Formula; Symmetry; Functional; Result
Ca-Pt-Ag compound Ca3Pt2Ag; P4/mmm; r2SCAN meta-GGA; bulk resistivity times mean free path along the axis where the product is largest 19.9 ×10⁻¹⁶ Ω m²
Mg-Pd-Sn compound MgPd4Sn; C2/m; r2SCAN meta-GGA; bulk resistivity times mean free path along the axis where the product is largest 14.1 ×10⁻¹⁶ Ω m²
Sr2Pt7Ga12; P-6; r2SCAN meta-GGA; bulk resistivity times mean free path along the axis where the product is largest 48.3 ×10⁻¹⁶ Ω m²
Mn-Co compound MnCo8; I4/mmm; r2SCAN meta-GGA; "bulk resistivity times mean free path along the axis where the product is largest 10.7 ×10⁻¹⁶ Ω m²; spin polarization of the current 71 %"
calcium gold germanide (Ca2Au3Ge2); C2/m; r2SCAN meta-GGA; bulk resistivity times mean free path along the axis where the product is largest 37.1 ×10⁻¹⁶ Ω m²
Pd-Pt compound Pd5Pt7; C2/m; r2SCAN meta-GGA; "bulk resistivity times mean free path along the axis where the product is largest 12.3 ×10⁻¹⁶ Ω m²; spin polarization of the current 6 %"
scandium ruthenium rhodium silicide (Sc3RuRh2Si3); Amm2; r2SCAN meta-GGA; bulk resistivity times mean free path along the axis where the product is largest 83.0 ×10⁻¹⁶ Ω m²
Sc2Co3Ge5; Cmc21; r2SCAN meta-GGA; bulk resistivity times mean free path along the axis where the product is largest 87.9 ×10⁻¹⁶ Ω m²
Y8CAs3Se4; R-3m; r2SCAN meta-GGA; bulk resistivity times mean free path along the axis where the product is largest 25.3 ×10⁻¹⁶ Ω m²
Ba-Mg-Zn compound Ba3Mg7Zn2; R-3m; r2SCAN meta-GGA; bulk resistivity times mean free path along the axis where the product is largest 26.6 ×10⁻¹⁶ Ω m²
Ba-Pt-In compound Ba4Pt2In3; C2/m; r2SCAN meta-GGA; bulk resistivity times mean free path along the axis where the product is largest 56.1 ×10⁻¹⁶ Ω m²
CoNiPt2; Cmmm; r2SCAN meta-GGA; "bulk resistivity times mean free path along the axis where the product is largest 9.90 ×10⁻¹⁶ Ω m²; spin polarization of the current 39 %"
Ga-Sn compound GaSn5; Cmmm; r2SCAN meta-GGA; bulk resistivity times mean free path along the axis where the product is largest 7.80 ×10⁻¹⁶ Ω m²
Sr-Mg-Zn-In compound SrMg2Zn2In2; R-3m; r2SCAN meta-GGA; bulk resistivity times mean free path along the axis where the product is largest 36.8 ×10⁻¹⁶ Ω m²
Mg-Cu-Ga compound Mg3Cu2Ga3; Cmcm; r2SCAN meta-GGA; bulk resistivity times mean free path along the axis where the product is largest 17.8 ×10⁻¹⁶ Ω m²
Fe-Ni-Ir compound FeNi4Ir; Cmmm; r2SCAN meta-GGA; "bulk resistivity times mean free path along the axis where the product is largest 13.3 ×10⁻¹⁶ Ω m²; spin polarization of the current 47 %"